Calculated properties

crystal & symmetry & theory & elastic tensor component C$_{13}$ [GPa] & elastic tensor component C$_{33}$ [GPa] & elastic tensor component C$_{44}$ [GPa] & Drude ħω_p (rms average over x, y and z) [eV] & free-carrier plasma energy in the ab plane [eV] & orientationally averaged ρλ figure of merit [10⁻¹⁶ Ω m²] \\
\hline
Lu$_{2}$SnN & R$\bar{3}$m, no. 166 & PBEsol & 63.75 & 214.3 & 65.87 & 4.200 & 4.880 & 20.43 \\